Simulation summary

formula, symmetry, case, functional, result
ZrTa5C6(100) slab, C2/m, film thickness 4.8 Å, DFT-r2SCAN, density of states within about 0.2 eV of the Fermi level 0.589 states/eV per atom
W5Mo2(110) slab, C2/m, film thickness 4.3 Å, MS2, density of states within about 0.2 eV of the Fermi level 1.011 states/eV per atom
PtPdTe2Se2, Pm, -, PBE+D3(BJ), density of states within about 0.2 eV of the Fermi level 0.429 states/eV per atom
rutile vanadium dioxide(001) slab, -, film thickness 5.7 Å, DFT-PBE, density of states within about 0.2 eV of the Fermi level 0.501 states/eV per atom; spin polarisation near the Fermi level 99.23 %; largest spin moment on one atom 0.835 μB